Calculated properties

| crystal | symmetry | case | method | remark | isotropic ¹⁷O hyperfine coupling a [MHz] | axial ¹⁷O hyperfine coupling b (A∥ = a + 2b) [MHz] |
|---|---|---|---|---|---|---|
| wurtzite zinc monoxide | P6$_{3}$mc | Li substituting for Zn adjacent to Ag substituting for Zn (LiZn–AgZn), charge -1, spin 1/2, about Cs symmetry, nucleus: O with 3 Zn at 1.94 to 1.95 Å and 1 Ag at 2.31 Å, 2.31 Å from the atom with the most spin, mean of 2 alike | r²SCAN on HSE06 geometries | in a test radical the isotropic part was over 25% off the all-electron value | -24.3 | -14.3 |